Q: What does r2SCAN+U+V give for TbVO3 (Pnma) (element: V)?
A: The mean U by linear response in r2SCAN is 5.75 eV and the mean V to the ligands by linear response in r2SCAN is 0.93 eV.